Computed values

[r²SCAN+rVV10] tetragonal MoSi₂(101)/tetragonal Bi₂O₂Te(101) junction: d_min (film–substrate) = 1.64 Å, interfacial dipole shift = 1.88 eV
[r²SCAN+rVV10] orthorhombic WP₂(111)/tetragonal AlInP₂(100) [zincblende (110)] junction (remark: this method failed a lab check: work of separation): ideal work of separation (W_sep) = 1.47 J/m²
[r²SCAN+rVV10 with HSE06 band edges] tetragonal NbPd₃(001)/trigonal CaMg₂N₂(101̄1) (remark: this method failed a lab check: a barrier's change between two metals on one substrate): n-type Schottky barrier = 1.43 eV, p-type Schottky barrier = 1.88 eV
[r²SCAN+rVV10 with HSE06 band edges] hexagonal ThIr₅(101̄0)/trigonal SrMg₂As₂(0001), lattice match 2 (remark: this method failed a lab check: a barrier's change between two metals on one substrate): n-type Schottky barrier = 0.876 eV, p-type Schottky barrier = 0.982 eV
[r²SCAN+rVV10 with HSE06 band edges] orthorhombic ZnGeN₂(010)/orthorhombic CdP₂(110) heterojunction, lattice match 3: valence band lineup (ZnGeN₂ measured from CdP₂) = -0.757 eV, conduction band lineup (ZnGeN₂ measured from CdP₂) = 0.390 eV
[r²SCAN+rVV10] orthorhombic LaGaO₃(110)/monoclinic ZnSiO₃(100) junction: d_min (film–substrate) = 1.93 Å
[r²SCAN+rVV10] rhombohedral GeSb₂Te₄(0001)/tetragonal Zr₃GeO₈(001) junction: ideal work of separation (W_sep) = 0.342 J/m², d_min (film–substrate) = 3.25 Å, interfacial dipole shift = -0.200 eV
[r²SCAN+rVV10] I4/mmm In(110) on P4/mmm MnIr(110): ideal work of separation (W_sep) = 2.92 J/m², d_min (film–substrate) = 2.69 Å, contact potential difference Φ(In) − Φ(MnIr) = -0.805 eV
[r²SCAN+rVV10 with HSE06 band edges] orthorhombic CuTe(001)/hexagonal CdSe(112̄0) (remark: this method failed a lab check: a barrier's change between two metals on one substrate): n-type Schottky barrier = 0.342 eV, p-type Schottky barrier = 1.12 eV
[r²SCAN+rVV10] cubic CuI(110)/cubic ZnTe(110) junction: ideal work of separation (W_sep) = 0.691 J/m², d_min (film–substrate) = 2.52 Å, interfacial dipole shift = 0.00850 eV
[r²SCAN+rVV10] Pmn21 Cu2HgSiSe4(110) on P63mc ZnO(10-10): ideal work of separation (W_sep) = 0.561 J/m², d_min (film–substrate) = 2.01 Å, interfacial dipole shift = 0.124 eV
[a dielectric-dependent hybrid with spin–orbit coupling] AgNbO₃/PbTiO₃ interface, pseudomorphic on AgNbO₃(001) (remark: this method failed a lab check: barrier for electrons): conduction band lineup (PbTiO₃ measured from AgNbO₃) = 0.454 eV
[r²SCAN+rVV10] cubic Si(110)/cubic ZnSe(100) junction, lattice match 2: ideal work of separation (W_sep) = 1.59 J/m², d_min (film–substrate) = 2.31 Å, interfacial dipole shift = -0.807 eV
[r²SCAN+rVV10 with HSE06 band edges] P6/mmm TaB2(10-11) on Fm-3m ZrO2(110), fit 2 (remark: this method failed a lab check: a barrier's change between two metals on one substrate): n-type Schottky barrier = 1.16 eV, p-type Schottky barrier = 3.83 eV
[hybrid DFT (HSE06)] Mg₂Ge₂AsP₃ (C2, #5): theoretical E_gap = 2.03 eV
[r²SCAN+rVV10 with HSE06 band edges] orthorhombic SiS₂(010)/tetragonal Cs₂HgO₂(001) heterojunction: valence band lineup (SiS₂ measured from Cs₂HgO₂) = -2.87 eV, conduction band lineup (SiS₂ measured from Cs₂HgO₂) = -2.41 eV